crystal, symmetry, functional, remark, energy difference ΔE with respect to the P4/mmm ordered configuration [meV atom⁻¹]
ordered Mg0.75Zn0.25O, I4/mmm, PBE, -, -2.873
Nb2CN, Imma, LDA, doubtful: it includes the strain energy of another functional's geometry, -11.96